1. gallium aluminum arsenide Ga2Al3As5 in R3m, #160: DFT (LDA) hole conductivity effective mass (directional harmonic mean) 0.136 mₑ
2. K1 S2 Sb1 in R-3m, #166: DFT (LDA) (remark: doubtful) hole conductivity effective mass (directional harmonic mean) 1.312 mₑ
3. indium gallium phosphide In2Ga3P5 in R3m, #160: DFT (PBEsol) hole conductivity effective mass (directional harmonic mean) 0.205 mₑ, shear modulus (VRH average) 41.66 GPa, polycrystalline Young's modulus (Hill) 105.6 GPa, single-crystal elastic constant C11 136.2 GPa, single-crystal elastic constant C12 45.90 GPa
4. Mg4Zn3O7 in Imm2, +3% biaxial strain in the (010) plane, other dimensions held: DFT (PBE) (remark: doubtful) hole conductivity effective mass (directional harmonic mean) 2.295 mₑ
5. Ge1 O8 Si3 in R3m, #160: DFT (PBE) (remark: doubtful) hole conductivity effective mass (directional harmonic mean) 1.786 mₑ
6. lithium copper sulfide LiCuS in P6_3/mmc, #194, +3% biaxial strain in the (0001) plane: PBE+D3 hole conductivity effective mass (directional harmonic mean) 0.281 mₑ, elastic strain energy 18.73 meV atom⁻¹, ⟨σ_∥⟩ (tension positive) 6.463 GPa
7. O2 Si1 in Pccn, #56: DFT (r2SCAN) (remark: doubtful) hole conductivity effective mass (directional harmonic mean) 2.285 mₑ
8. Ge2 N8 Si3 Sn1 in Pm, #6, at 10 GPa: DFT (PBEsol) (remark: doubtful) hole conductivity effective mass (directional harmonic mean) 1.971 mₑ
9. gallium aluminum nitride GaAlN2 in R3m, #160, +1% biaxial strain in the (0001) plane: DFT (PBE) hole conductivity effective mass (directional harmonic mean) 0.589 mₑ, elastic strain energy 2.952 meV atom⁻¹, ⟨σ_∥⟩ (tension positive) 4.281 GPa
10. 3C-GeC, -2.25% biaxial strain in the (110) plane, other dimensions held: GLLB-SC hole conductivity effective mass (directional harmonic mean) 0.369 mₑ
11. YSc2AlN4 in I4/mmm: revPBE hole conductivity effective mass (directional harmonic mean) 0.374 mₑ
12. Mg1 N2 Si1 in P3m1, #156, at 12 GPa: DFT (PBEsol) (remark: doubtful) hole conductivity effective mass (directional harmonic mean) 0.993 mₑ
13. Ge4 S1 Se1 Te2, 2D form: rev-vdW-DF2 hole conductivity effective mass (directional harmonic mean) 0.168 mₑ
14. Al2 Ga6 Se7 Te1 in P3m1, #156, +0.5% biaxial strain in the (10-10) plane: DFT (LDA) hole conductivity effective mass (directional harmonic mean) 0.263 mₑ
15. Ca1 Li2 O4 Si1 in I-42m, #121, at 7.5 GPa: SCAN hole conductivity effective mass (directional harmonic mean) 1.843 mₑ
16. tungsten molybdenum oxide WMoO6 in P2_1, #4: DFT (PBEsol) (remark: doubtful) hole conductivity effective mass (directional harmonic mean) 1.714 mₑ
17. O4 Si1 Ti1 in Cmmm, #65: DFT (PBEsol) hole conductivity effective mass (directional harmonic mean) 1.782 mₑ, shear modulus (VRH average) 149.7 GPa, polycrystalline Young's modulus (Hill) 375.9 GPa, Poisson's ratio (Voigt–Reuss–Hill average) 0.256, polycrystalline longitudinal sound velocity 10.36 km/s
18. strontium hafnium titanium oxide Sr2HfTiO6 in P4/mmm, #123, -1% uniaxial strain along [100]: DFT (PBEsol) (remark: doubtful) hole conductivity effective mass (directional harmonic mean) 1.219 mₑ
19. N8 Si3 Ti3 in P-6, #174: DFT (PBE) hole conductivity effective mass (directional harmonic mean) 1.795 mₑ
20. tantalum oxide Ta2O5 in Pmm2, #25, -1.5% uniaxial strain along [010]: optB88-vdW hole conductivity effective mass (directional harmonic mean) 1.811 mₑ
21. Ge1 N4 Si2 in P2_1/m, #11, +2% biaxial strain in the (001) plane, other dimensions held: vdW-DF hole conductivity effective mass (directional harmonic mean) 1.116 mₑ
22. ruthenium oxide RuO4 in C2/c, #15, -0.75% biaxial strain in the (100) plane: r²SCAN+D3(BJ) (remark: doubtful) hole conductivity effective mass (directional harmonic mean) 2.413 mₑ
23. sodium bismuth sulfide NaBiS2 in R-3m, #166, +0.8% biaxial strain in the (0001) plane: r²SCAN+D3(BJ) (remark: doubtful) hole conductivity effective mass (directional harmonic mean) 0.810 mₑ
24. F3 Sb1 in Pnma, #62: DFT (PBEsol) (remark: doubtful) hole conductivity effective mass (directional harmonic mean) 3.382 mₑ